DFT results

[MACE-MPA-0 (machine-learned potential)] Sr2LuFeO6 (space group Fm-3m) (remark: not the ground state): lowest zone-center optical phonon frequency (negative if imaginary) = -122.6 cm^-1
[PET-OMAD-S (machine-learned potential)] Pb3HgSe4 (space group P1): volume = 27.8 Å³/atom
[DFT (PBEsol)] RbAsCl4 (space group C2): K0 = 8 GPa
[DFT (PBEsol)] Sc2S2Te (space group I4/mmm): E_f = -1.39 eV/atom